Computed values

## α-quartz SiO2(0001) surface with 9.7 geminal OH groups per nm², etch step (*O)2Si(OH)2 + H2O(g) + H2O(g) → (*O)Si(OH)3 + *OH + H2O(g) (H2O breaking the Si-O back bond, with a second H2O as the proton's relay), 1.44 nm² cell
rev-vdW-DF2//r2SCAN+rVV10 results
remark: r2SCAN+rVV10 missed its lab check on barriers
activation barrier (from the adsorbed state): 2.01 eV
transition-state energy (relative to the separated reactants): 0.93 eV
reverse barrier (from the adsorbed products): 0.57 eV

## Si(110) with a single hydrogen atom chemisorbed on each first-layer silicon atom, etch step (*Si)(*SiH)2SiF + HF(g) + H2O(g) → (*SiH)2SiF2 + *SiH + H2O(g) (HF breaking the Si-Si back bond, with H2O as the proton's relay), 1.25 nm² cell
r2SCAN+rVV10 results
remark: this method missed its lab check on barriers; a higher saddle may lie on the way; the saddle covers only part of the step
activation barrier (from the adsorbed state): 1.54 eV
transition-state energy (relative to the separated reactants): 0.70 eV
reverse barrier (from the adsorbed products): 1.94 eV

## a-Si3N4 slab terminated by NH2 (4.3 nm⁻²) and NH (4.3 nm⁻²), reaction aniline → NHPh* + H* (by N-H scission, opening one of the surface's Si-N bonds), 1.16 nm² cell
HSE06-D3(BJ)//r2SCAN+rVV10 results
remark: r2SCAN+rVV10 missed its lab check on barriers; its edge-sharing tetrahedra may be unusually reactive; one patch of a glass that a learned potential made; the adsorbed and transition states count from slightly different forms of the surface; the slab has a lower form
activation barrier (from the adsorbed state): 1.59 eV

## clean amorphous HfO2 surface, etch step *HfBr3 + HBr(g) → *HfBr3-Br + H (on 1 O) (HBr splitting its H-Br bond; once the site has reacted with 3 HBr), 1.19 nm² cell
rev-vdW-DF2//r2SCAN+rVV10 results
remark: not checked against measurements; a higher saddle may lie on the way; a lower path may exist; a surface atom is also pulled from its site; one patch of a glass that a learned potential made; the saddle covers only a later part of the step; the saddle may be that of another motion
activation barrier (from the start of the path): 0.01 eV
transition-state energy (relative to the separated reactants): -0.68 eV
overall barrier (largest rise from any state to a later one): 0.01 eV

## otherwise clean Si0.5Ge0.5(001)-2×1, strained to the lattice of Si (−2.0%), reaction BCl2* → BCl* + Cl* (decomposition of an adsorbed fragment; the group's Cl moves to a surface Si atom that is two bonds from its site, and its B atom bonds to a surface Ge atom that is two bonds from its site) at the two atoms of one dimer (Si-BCl2 and Si-Cl), 2.36 nm² cell
HSE06-D3(BJ)//r2SCAN+rVV10 results
remark: r2SCAN+rVV10 missed its lab check on barriers; a state with two lone dangling bonds may have a lower, spin-polarized form; one random arrangement of the alloy
activation barrier (from the start of the path): 0.81 eV
reverse barrier: 0.62 eV

## 2×1-reconstructed clean Ge(001) surface at −3.0% biaxial in-plane strain, reaction SiH2Cl2(g) → SiHCl2* + H* (dissociative adsorption) at the two atoms of one dimer (bare Ge and bare Ge), 2.41 nm² cell
RPBE//r2SCAN+rVV10 results
remark: r2SCAN+rVV10 missed its lab check on barriers
activation barrier (from the adsorbed state): 0.64 eV
transition-state energy (relative to the separated reactants): 0.88 eV
reverse barrier: 1.58 eV
overall barrier (largest rise from any state to a later one): 0.88 eV

## TiN(111), with a full layer of NH in the places of the next N, reaction N-H* + Hf(NMe2)4 → N-Hf(NMe2)3* + HNMe2 (first ligand exchange), 0.93 nm² cell
r2SCAN+rVV10 results
remark: this method missed its lab check on barriers; crowded by its periodic images
activation barrier (from the adsorbed state): 0.69 eV
transition-state energy (relative to the separated reactants): -0.24 eV
reverse barrier (from the adsorbed products): 0.05 eV